Computed values

r2SCANh predicts that MoSiN2 [I-42d] has a calculated energy gap of 0.3 eV.

r2SCAN+D4 gives WAsOF₇ [P1̄, #2] a calculated energy gap of 4.2 eV.

HSE06 predicts that Pa₂SrO₆ [P3̄1m, #162] has a calculated energy gap of 5.1 eV.

HSE06 gives CsBiO3 [P-31c] a calculated energy gap of 2.4 eV.